Computed values

1. wurtzite AlN with Ca on 8.33% of the cation sites and Ti on 8.33% of the cation sites, (0001) film at -2% biaxial strain, one quasi-random Al40Ca4Ti4N48 cell, single domain: r2SCAN+rVV10 clamped-ion e33 -0.60 C m⁻², internal-strain contribution to the piezoelectric constant e33 1.84 C m⁻², clamped-ion elastic modulus C33 456 GPa
2. wurtzite AlN with Lu on 16.7% of the cation sites, (0001) film at -3% biaxial strain, one quasi-random Al40Lu8N48 cell, single domain: r2SCAN+rVV10 clamped-ion e33 -0.64 C m⁻², internal-strain contribution to the piezoelectric constant e33 1.77 C m⁻², clamped-ion elastic modulus C33 466 GPa
3. polar orthorhombic (Pca21) HfO2 with Ba on 3.12% of the cation sites and compensating vacancies on 1.56% of the O sites, (001) film at 0% biaxial strain, one quasi-random Hf31BaO63 cell, single domain, axis 1 the long one and 3 along the polarization as counted from fluorite: r2SCAN+rVV10 clamped-ion e33 0.58 C m⁻², internal-strain contribution to the piezoelectric constant e33 -1.99 C m⁻², clamped-ion elastic modulus C33 438 GPa
4. wurtzite ZnO with 4.17% Na and 4.17% Al on the cation sublattice, cell and ions relaxed to zero stress, one Zn44Na2Al2O48 SQS cell, single ferroelectric domain: r2SCAN+rVV10 clamped-ion e33 -0.63 C m⁻², internal-strain contribution to the piezoelectric constant e33 1.93 C m⁻², clamped-ion elastic modulus C33 308 GPa
5. Ta/N co-substituted polar orthorhombic HfO2, Ta at 12.5% of the cation sublattice and N at 6.25% of the anion sublattice, mechanically free, single Hf28Ta4O60N4 SQS, monodomain, long axis as 1, polarization as 3, sign of P taken from the fluorite reference: r2SCAN+rVV10 clamped-ion e33 0.62 C m⁻², internal-strain contribution to the piezoelectric constant e33 -1.83 C m⁻², clamped-ion elastic modulus C33 468 GPa
6. Hf0.5Zr0.5O2:(Gd,Ta) in the polar Pca2₁ phase, on 12.5% and 12.5% of cation sites respectively, mechanically free, single Hf12Zr12Gd4Ta4O64 SQS, monodomain, long axis as 1, polarization as 3, sign of P taken from the fluorite reference: r2SCAN+rVV10 clamped-ion e33 0.64 C m⁻², internal-strain contribution to the piezoelectric constant e33 -2.51 C m⁻², clamped-ion elastic modulus C33 430 GPa
7. w-AlN:Y with Y at 50% of cation sites, cell and ions relaxed to zero stress, one Al24Y24N48 SQS cell, single ferroelectric domain: r2SCAN+rVV10 clamped-ion e33 -0.44 C m⁻², internal-strain contribution to the piezoelectric constant e33 3.08 C m⁻², clamped-ion elastic modulus C33 313 GPa
8. wurtzite AlN with 16.7% Ca and 16.7% Si on the cation sublattice, (0001) thin film under 0% biaxial strain, one quasirandom Al32Ca8Si8N48 supercell, monodomain state: r2SCAN+rVV10 clamped-ion e33 -0.46 C m⁻², internal-strain contribution to the piezoelectric constant e33 1.50 C m⁻², clamped-ion elastic modulus C33 429 GPa
9. Ge-doped polar orthorhombic (Pca2_1) ZrO2 with Ge on 6.25% of the cation sites and uncompensated vacancies on 3.12% of the O sites, mechanically free, single Zr30Ge2O62 SQS, monodomain, long axis as 1, polarization as 3, sign of P taken from the fluorite reference: r2SCAN+rVV10 (remark: functionals disagree widely) clamped-ion e33 0.64 C m⁻², internal-strain contribution to the piezoelectric constant e33 -2.57 C m⁻²
10. w-Al0.83Sc0.17N:La with La at 8.33% of cation sites, cell and ions relaxed to zero stress, one Al36Sc8La4N48 SQS cell, single ferroelectric domain: r2SCAN+rVV10 clamped-ion e33 -0.57 C m⁻², internal-strain contribution to the piezoelectric constant e33 2.62 C m⁻², clamped-ion elastic modulus C33 381 GPa
11. wurtzite Al0.75Sc0.25N with Zn on 12.5% of the cation sites and compensating vacancies on 4.17% of the N sites, stress-free, one quasi-random Al30Sc12Zn6N46 cell, single domain: r2SCAN+rVV10 clamped-ion e33 -0.46 C m⁻², internal-strain contribution to the piezoelectric constant e33 2.79 C m⁻², clamped-ion elastic modulus C33 355 GPa
12. polar o-Hf0.5Zr0.5O2 with 6.25% of the cations replaced by Er and 1.56% of the O sites left vacant as compensation, film orientation (111), biaxial strain -2%, alloy model: one Hf15Zr15Er2O63 SQS, domain state: single, tensor axes: 1 = long axis, 3 = P direction from the fluorite reference: r2SCAN+rVV10 clamped-ion e33 0.61 C m⁻², internal-strain contribution to the piezoelectric constant e33 -2.42 C m⁻², clamped-ion elastic modulus C33 454 GPa
13. wurtzite GaN with 4.17% Mg and 2.08% Nb on the cation sublattice, cell and ions relaxed to zero stress, one Ga45Mg2NbN48 SQS cell, single ferroelectric domain: r2SCAN+rVV10 clamped-ion e33 -0.86 C m⁻², internal-strain contribution to the piezoelectric constant e33 1.72 C m⁻², clamped-ion elastic modulus C33 450 GPa
14. wurtzite Al0.67Sc0.33N with 4.17% Zn and 4.17% Si on the cation sublattice, cell and ions relaxed to zero stress, one Al28Sc16Si2Zn2N48 SQS cell, single ferroelectric domain: r2SCAN+rVV10 clamped-ion e33 -0.55 C m⁻², internal-strain contribution to the piezoelectric constant e33 3.04 C m⁻², clamped-ion elastic modulus C33 369 GPa
15. wurtzite GaN co-doped with Mg on 4.17% of cation sites and O on 4.17% of anion sites, cell and ions relaxed to zero stress, one Ga46Mg2N46O2 SQS cell, single ferroelectric domain: r2SCAN+rVV10 clamped-ion e33 -0.83 C m⁻², internal-strain contribution to the piezoelectric constant e33 1.67 C m⁻², clamped-ion elastic modulus C33 451 GPa
16. polar o-Hf0.5Zr0.5O2 with 3.12% of the cations replaced by Sr and 1.56% of the O sites left vacant as compensation, film orientation (111), biaxial strain +2%, alloy model: one Zr16Hf15SrO63 SQS, domain state: single, tensor axes: 1 = long axis, 3 = P direction from the fluorite reference: r2SCAN+rVV10 clamped-ion e33 0.58 C m⁻², internal-strain contribution to the piezoelectric constant e33 -1.95 C m⁻², clamped-ion elastic modulus C33 410 GPa
17. ZrO2:(Ba,W) in the polar Pca2₁ phase, on 6.25% and 6.25% of cation sites respectively, mechanically free, single Zr28Ba2W2O64 SQS, monodomain, long axis as 1, polarization as 3, sign of P taken from the fluorite reference: r2SCAN+rVV10 (remark: functionals disagree widely) clamped-ion e33 0.59 C m⁻², internal-strain contribution to the piezoelectric constant e33 -4.16 C m⁻²
18. polar orthorhombic (Pca21) HfO2 with Al on 12.5% of the cation sites, Ti on 6.25% of the cation sites and compensating vacancies on 3.12% of the O sites, stress-free, one quasi-random Hf26Al4Ti2O62 cell, single domain, axis 1 the long one and 3 along the polarization as counted from fluorite: r2SCAN+rVV10 (remark: the polar phase is strongly distorted) clamped-ion e33 0.45 C m⁻², internal-strain contribution to the piezoelectric constant e33 -2.72 C m⁻², clamped-ion elastic modulus C33 456 GPa
19. polar orthorhombic (Pca21) HfO2 with Y on 12.5% of the cation sites and Ta on 12.5% of the cation sites, stress-free, one quasi-random Hf24Y4Ta4O64 cell, single domain, axis 1 the long one and 3 along the polarization as counted from fluorite: r2SCAN+rVV10 clamped-ion e33 0.62 C m⁻², internal-strain contribution to the piezoelectric constant e33 -2.18 C m⁻², clamped-ion elastic modulus C33 446 GPa
20. w-GaN:Y with Y at 16.7% of cation sites, (0001) thin film under 0% biaxial strain, one quasirandom Ga40Y8N48 supercell, monodomain state: r2SCAN+rVV10 clamped-ion e33 -0.86 C m⁻², internal-strain contribution to the piezoelectric constant e33 2.22 C m⁻², clamped-ion elastic modulus C33 388 GPa
21. Y,Ti-codoped polar orthorhombic (Pca2_1) Hf0.5Zr0.5O2 with Y on 6.25% and Ti on 3.12% of the cation sites and compensating vacancies on 1.56% of the O sites, mechanically free, single Zr15Hf14Y2TiO63 SQS, monodomain, long axis as 1, polarization as 3, sign of P taken from the fluorite reference: r2SCAN+rVV10 clamped-ion e33 0.59 C m⁻², internal-strain contribution to the piezoelectric constant e33 -1.84 C m⁻², clamped-ion elastic modulus C33 433 GPa
22. Ti-substituted Pca2₁ Hf0.5Zr0.5O2, 6.25% of cation sites, film orientation (001), biaxial strain +3%, alloy model: one Hf15Zr15Ti2O64 SQS, domain state: single, tensor axes: 1 = long axis, 3 = P direction from the fluorite reference: r2SCAN+rVV10 clamped-ion e33 0.54 C m⁻², internal-strain contribution to the piezoelectric constant e33 -3.26 C m⁻², clamped-ion elastic modulus C33 412 GPa
23. wurtzite Al0.67Sc0.33N co-doped with Si on 2.08% of cation sites and C on 2.08% of anion sites, cell and ions relaxed to zero stress, one Al31Sc16SiCN47 SQS cell, single ferroelectric domain: r2SCAN+rVV10 clamped-ion e33 -0.50 C m⁻², internal-strain contribution to the piezoelectric constant e33 3.06 C m⁻², clamped-ion elastic modulus C33 365 GPa
24. w-GaN:Dy with Dy at 8.33% of cation sites, cell and ions relaxed to zero stress, one Ga44Dy4N48 SQS cell, single ferroelectric domain: r2SCAN+rVV10 clamped-ion e33 -0.87 C m⁻², internal-strain contribution to the piezoelectric constant e33 1.94 C m⁻², clamped-ion elastic modulus C33 425 GPa